Computed values

Compound & Symmetry & Theory & Electronic permittivity & Refractive index & Birefringence & Reflectance below the gap & Electronic polarisability [Å³ per formula unit] \\
\hline
FeTiTaO6 & P42nm & HSE06 & 5.55 & 2.36 & 0.142 & 0.163 & 14.1 \\